Gd₃RbNa₂S₆ (C2/m) by HSE06 hybrid DFT -> volume per atom 25.4 Å^3/atom
Ba3CdO4 (Cmmm) by DFT (PBEsol) (remark: without LO-TO splitting) -> highest Γ-point phonon frequency 441 cm^-1
trizinc dinitride (Zn₃N₂) (C2/m) by DFT (PBEsol) (remark: without LO-TO splitting) -> highest Γ-point phonon frequency 579 cm^-1
VCoSi (F4̄3m), biaxial ε_∥ = +1.6%, (001) plane by PET-OMat-S (machine-learned potential) -> frequency of the lowest Γ-point optical mode (negative values denote imaginary frequencies) 278.9 cm^-1, average κ_L at 300 K 40.48 W/mK, basal-plane (⊥ c) lattice thermal conductivity at T = 300 K 39.65 W/mK, c-axis lattice thermal conductivity at 300 K 42.13 W/mK, direction-averaged lattice contribution to the thermal conductivity at 300 K with every element isotopically pure 40.94 W/mK
In2TeS4 (C2/m), -0.75% biaxial strain in the (001) plane by PBEsol+D3(BJ) (remark: doubtful: it relaxed to a cell whose proportions differ from the given one's by over 8%) -> strain-induced change in total energy 0.545 meV atom⁻¹, avg. in-plane stress (+ = tension) -0.471 GPa
Ba₂Sr₂As₂O (I4/mmm) by DFT (PBEsol) -> stiffness matrix element C13 23.02 GPa, stiffness matrix element C33 87.34 GPa, stiffness matrix element C44 22.01 GPa, Poisson's ratio from the Hill-averaged bulk and shear moduli 0.241, speed of sound (longitudinal, polycrystalline) 4.157 km/s, transverse wave speed c_T in a polycrystalline solid 2.426 km/s
Pb₂ZnO₂BrCl (Cm) by rVV10+U -> effective mass of electrons 0.44 m₀
Rh₂ZnAl (P4/mmm) by r2SCAN meta-GGA -> volume per atom 13.2 Å^3/atom
Zn2TiO4 (C2/m), on the lattice of Zn2HfO4 by DD-RSH-CAM -> theoretical band gap 5.01 eV; vs measured: unstrained Zn2TiO4 (cubic inverse spinel, Fd-3m): optical gap 3.56 eV (direct Tauc plot, phase assigned within multiphase powder, diffuse reflectance Tauc plot)
tetragonal potassium azide (I4/mcm) by DFT (PBEsol) -> formation energy -0.21 eV/atom; vs measured: formation enthalpy -0.33 kcal/mol
Hf2WTiSi4 (Pmm2), on the lattice of Nb2WTiSi4 by r2SCAN meta-GGA -> DOS near E_F (about ±0.2 eV) 0.631 states/eV per atom
CdZn₂TeSe₂ (Cm) by DFT (PBEsol) (remark: doubtful) -> total (electronic + ionic) dielectric constant 11.3
Sr₂Cu₂InSi (P4mm) by r2SCAN meta-GGA -> (ρλ)_c 86.29 10⁻¹⁶ Ω m²
RbKLi₂Se₂ (P4mm), biaxial ε_∥ = +3%, (110) plane by DFT-LDA -> total (electronic + ionic) dielectric constant 9.0
magnesium germanium diphosphide (MgGeP₂) (I4̄2d), biaxial ε_∥ = -2%, (100) plane by DFT-LDA -> volume per atom 21.1 Å^3/atom
La₂InSn₃Al₄ (Amm2) by r2SCAN meta-GGA (remark: doubtful: it relaxed to a cell whose proportions differ from the given one's by over 8%) -> frequency of the lowest Γ-point optical mode (negative values denote imaginary frequencies) -53.83 cm^-1
Co5Al4Ge (P4/mmm) by DFT (PBEsol) (remark: without LO-TO splitting) -> highest Γ-point phonon frequency 404 cm^-1
Ni₂Sn₃ (P6₃/mmc) by MS2 -> DOS near E_F (about ±0.2 eV) 0.319 states/eV per atom
silver gallium ditelluride (AgGaTe₂) (I4̄2d) by r2SCAN meta-GGA (remark: without LO-TO splitting) -> highest Γ-point phonon frequency 201 cm^-1
Y6SnSiC2 (Fm-3m) by r2SCAN meta-GGA -> lattice constant a 9.688 Å, ρ_calc 5.144 g/cm^3, mean nearest-neighbour distance 2.623 Å, average bond length from Y to its 2 closest atoms 2.422 Å
ScNaSSe (R3m) by GAM (remark: doubtful) -> harmonic average of the effective mass of holes over crystal directions 0.504 m₀
BeZnI₄ (I222) by SevenNet-l3i5+D3(BJ) (machine-learned potential) -> formation energy -0.81 eV/atom
In₂GaAlSb₂AsP (Cm) by r2SCAN meta-GGA -> volume per atom 27.9 Å^3/atom
MgTaPt2 (P4/mmm) by DFT-LDA -> formation energy -0.78 eV/atom